Within HSE06+SOC, the GaAs$_{0.9375}$P$_{0.0625}$/AlAs interface (substrate: GaAs(001)) is found to have a CBO (AlAs − GaAs$_{0.9375}$P$_{0.0625}$) of 0.051 eV, a VBO (GaAs$_{0.9375}$P$_{0.0625}$ − AlAs) of 0.566 eV, a theoretical band gap E$_{g}$ of GaAs$_{0.9375}$P$_{0.0625}$ of 1.354 eV and a theoretical band gap E$_{g}$ of AlAs of 1.971 eV.
TiC on SiGe(110) was studied in DFT-r2SCAN, where its γ$_{int}$ equals 0.58 J/m^2.